First-principles data

r2SCAN meta-GGA gives BaTeO3 in P21/m (remark: doubtful: it includes the strain energy of another functional's geometry) a ΔE$_f$ of -2.15 eV per atom.

PET-OMat-S (machine-learned potential) gives neutral $\mathrm{V_{Sn}}$ (next to 3 Ge and 1 Si) in Sn$_3$Ge$_5$Si$_4$ in P3m1 (vs. pure elements, 36 atoms/cell) an E$_{form}$ of 0.58 eV.